Calculated properties

r²SCAN run on AuAlTe₂ in I4̄2d, no. 122 finished: mean atomic volume = 30.0 Å3/atom
MEAM (force field) run on MnCo3 in R-3m finished: mean atomic volume = 11.2 Å3/atom
PET-MAD-S 1.6 (machine-learned potential) run on Ti₅Rh in C2/m, no. 12 finished: mean atomic volume = 16.3 Å3/atom
GGA-PBEsol run on Ti2PtAl3 in P63/mmc, +3% biaxial strain in the (0001) plane finished: mean atomic volume = 16.0 Å3/atom
MACE-MPA-0 (machine-learned potential) run on Ta5Ru in Cmmm finished: mean atomic volume = 17.3 Å3/atom
r²SCAN+D4 run on carbon bisulfide in Cmce, no. 64, at 2 GPa finished: mean atomic volume = 21.8 Å3/atom
r²SCAN run on LiNi₄Sb₂ in R3̄m, no. 166 finished: mean atomic volume = 15.9 Å3/atom
GGA-PBEsol run on Y2NBi in P4/nmm finished: mean atomic volume = 22.7 Å3/atom
r²SCAN run on Ta₅Ni in P4/mmm, no. 123 finished: mean atomic volume = 16.8 Å3/atom
HSE run on CsSrBiBr₆ in P3̄1c, no. 163 finished: mean atomic volume = 45.9 Å3/atom
PET-MAD-S 1.6 (machine-learned potential) run on ordered Hf₀.₁₂₅Ti₀.₈₇₅O₂ in P1, no. 1, -2% uniaxial strain along [001] finished: mean atomic volume = 11.0 Å3/atom
vdW-DF2 run on AlSiO3 in P-31m finished: mean atomic volume = 11.5 Å3/atom
r²SCAN+D3(BJ) run on In₃Se₄ in R3̄m, no. 166 finished: mean atomic volume = 25.2 Å3/atom
SevenNet-0 (machine-learned potential) run on Nb₂InO₆ in C2/m, no. 12 finished: mean atomic volume = 14.4 Å3/atom
mBEEF run on LaY₂B₆ in R3̄m, no. 166, +2% biaxial strain in the (0001) plane finished: mean atomic volume = 13.0 Å3/atom
SevenNet-l3i5 (machine-learned potential) run on Ti₄CdSb in P6̄m2, no. 187 finished: mean atomic volume = 17.9 Å3/atom
r²SCAN run on LaIn₂BiSe₄ in P2/m, no. 10, +1.2% biaxial strain in the (010) plane finished: mean atomic volume = 31.1 Å3/atom
GAM run on vanadium digermanide in P6₂22, no. 180, +2.4% biaxial strain in the (11-20) plane finished: mean atomic volume = 14.6 Å3/atom
PET-MAD-S 1.6 (machine-learned potential) run on BaIr₂Tl₅ in Immm, no. 71 finished: mean atomic volume = 26.0 Å3/atom
WC run on Ca₃SbBrCl₂ in P4/mmm, no. 123 finished: mean atomic volume = 29.9 Å3/atom
HSE run on Mg₂PtPd₃ in Cmmm, no. 65, +2.25% biaxial strain in the (001) plane finished: mean atomic volume = 15.6 Å3/atom
r²SCAN run on silver tetracyanoborate in P4̄3m, no. 215, +0.8% uniaxial strain along [001] finished: mean atomic volume = 18.9 Å3/atom
GGA-PBEsol run on IrNi₃Ge₂Si₂ in Pm, no. 6, +1.2% uniaxial strain along [001] finished: mean atomic volume = 13.2 Å3/atom
DFT-LDA run on CaNbB₄ in P6/mmm, no. 191 finished: mean atomic volume = 10.0 Å3/atom